Computed values

| compound | system | theory | remark | result |
|---|---|---|---|---|
| α-cristobalite SiO2(101) with 4.9 single silanols per nm² | etch step (*O)3Si(SH) + HF(g) + H2O(g) → (*O)3SiF + H2O(g) + H2S(g) (HF replacing SH, with H2O as the proton's relay), 1.63 nm² cell | r²SCAN+rVV10 | - | highest occupied level of the slab (before the step, relative to vacuum) -7.30 eV; lowest unoccupied level of the slab (before the step, relative to vacuum) -1.63 eV; change in the cell's outward dipole (at the transition state, from the surface before the step) 0.27 e Å |
| Si(100)(2×1) with two H atoms per dimer (one on each Si) | etch step (*Si)2(*SiH)SiBr + H2O(g) → (*Si)2SiBr(OH) + *SiH2 (H2O breaking the Si-Si dimer bond), 1.18 nm² cell | r²SCAN+rVV10 | its k-points omit Γ, so the gap may be too wide | highest occupied level of the slab (before the step, relative to vacuum) -5.45 eV; lowest unoccupied level of the slab (before the step, relative to vacuum) -3.78 eV |